rubidium calcium hafnium selenide (Rb₂CaHfSe₄) (C2/m, monoclinic) / PET-MAD-S 1.6 (machine-learned potential) / formation energy per atom -1.75 eV atom⁻¹
(100) intermetallic HfTi₂ surface (C2/m, monoclinic), 9.7 Å slab / BLYP / N(E) within ~0.2 eV of E_F 1.442 states/eV per atom
(101̄1) C surface (R3̄, rhombohedral), slab thickness 7.1 Å, H-passivated / HSE06@PBE / computed smallest valence-to-conduction band gap at the same k-point 5.106 eV [experiment: bulk C (diamond, Fd-3m): smallest direct gap 7.3 eV (Γ25'v to Γ15c)]
LaYO3 (P3m1), (11-20) surface, 7.6 Å film / HSE06@PBE / computed VBM–CBM gap 4.27 eV
rubidium potassium titanium chloride (RbKTiCl₆) (F4̄3m, cubic), Sn incorporated on the Ti sublattice (Sn_Ti), site fraction 1/4 / SevenNet-0 (machine-learned potential) / substitutional energy 2.94 eV
Sn₄S₅TeSe₂ (Cm, monoclinic) / PBEsol / N(E) within ~0.4 eV of E_F 0.168 states/eV per atom / mixing energy relative to Sn₄S₅Se₃ and Sn₄S₅Te₃ in the R3m structure 4.781 meV per atom
platinum palladium nickel germanide (PtPd₂NiGe₄) (Pm, monoclinic) / PBEsol / a-axis lattice constant 5.625 angstrom / cell parameter along the b axis 3.582 angstrom / lattice parameter c 6.055 angstrom / volumetric mass density 10.30 g/cc / mean NN distance 2.439 angstrom / cell angle beta (conventional cell) 90.17 °
tin selenide (SnSe₂), Bi incorporated on the Sn sublattice (Bi_Sn) in a sheet, with 14.3% bismuth / PBE / geometric thickness (center to center of the outermost atoms) 3.265 angstrom / average distance from the impurity site to the 6 nearest atoms 2.879 angstrom / change in the in-plane area per atom 1.378 %
(112̄0) Si₂GeSn surface (P3m1, trigonal), slab thickness 4.1 Å, H-passivated / rSCAN / valence band maximum below the vacuum level 5.68 eV
(010) orthorhombic BaCl₂ surface, 9.3 Å slab / PBE+D3(BJ) / electron affinity χ 1.60 eV
MoReS4 (Pmmn), sheet, 4 layers / PBE+D3(BJ) / cleaving energy 0.61 J m⁻²
Ga₂NAs (P3m1, trigonal), neutral vacancy on the N sublattice (V_N), supercell size: 36 atoms, reference: pure elements / LDA (remark: doubtful: it includes the strain energy of another functional's geometry) / E_form 0.74 eV
Hf2ZrNbTi4Si8 (Pmm2) / PBE / average distance d_avg from Hf to the 12 nearest atoms 2.877 angstrom
magnesium mercury sulfide (MgHgS₂) (R3m, rhombohedral), neutral vacancy on the Mg sublattice (V_Mg), supercell of 28 atoms / PBE (remark: doubtful: the moment doesn't fit the electron count, so bands are partly filled on this k-mesh) / total magnetization of the cell 0.671 μB / largest atomic spin magnetic moment 0.074 μB
yttrium oxide (Y₂O₃) (Pccn, orthorhombic), (010) slab, 12.1 Å slab / r²SCAN / surface energy γ 0.66 J m⁻² [experiment: Y2O3 (cubic, Ia-3): mean surface energy 1.66 J/m² (surface enthalpy)]
W₃SiGe₅ (Fmm2, orthorhombic) / MACE-MPA-0 (machine-learned potential) / shear modulus (VRH average) 134.6 GPa / Young's modulus (Voigt–Reuss–Hill average) 323.8 GPa / Voigt-Reuss-Hill Poisson ratio ν_VRH 0.203 / aggregate compressional wave velocity V_P 5.604 km/s / transverse acoustic velocity v_T in polycrystalline form 3.421 km/s / elastic Debye temperature θ_D 454.8 K
Ca₄As₂Se (P6̄m2, hexagonal) / PBE / computed VBM–CBM gap 1.19 eV
3R-WS₂ (R3m, rhombohedral) / PBEsol / computed smallest valence-to-conduction band gap at the same k-point 1.917 eV [experiment: smallest direct gap 2.06 eV (3R, 77 K, A exciton transition energy, exciton binding not added)]
lead tin oxide (PbSnO₂) (R3m, rhombohedral), (112̄0) slab, 7.6 Å slab / LDA / surface energy γ -0.04 J m⁻²
rock-salt ZrC (Fm-3m) / PET-OMAD-S (machine-learned potential) / K_0 230 GPa [experiment: bulk modulus 223 GPa (cubic, polycrystal, 293 K)]
Si₂CGe (P3m1, trigonal) / PET-OMAD-S (machine-learned potential) / average volume per atom 14.9 Å³ per atom
(112̄0) NbSiC₂ surface (R3m, rhombohedral), 8.0 Å slab / PBEsol / workfunction 4.03 eV
silver tantalum sulfide (AgTaS₃) (Pnma, orthorhombic) / PBEsol / K_0 37 GPa
L12 Ni3Fe (Pm-3m), (111) surface, 6.1 Å film / PBE / surface energy γ 2.00 J m⁻²